Computed values

SrTiO3 in Pm-3m, cubic perovskite structure, in tension along [100], other stresses relaxed | HSE06 on r2SCAN geometries (remark: the same calculation in r2SCAN missed its lab check; in r2SCAN the structure is unstable, or nearly so, even before it's strained; earlier instabilities weren't tested) | ideal tensile strength (estimated at r2SCAN's peak strain) 23.9 GPa
titanium(III) nitride (TiN) in Fm-3m, in tension along [100], other stresses relaxed | RPBE (remark: the same calculation in r2SCAN missed its lab check; in r2SCAN an instability sets in before the peak) | ideal tensile strength (first peak of the true stress) 28.4 GPa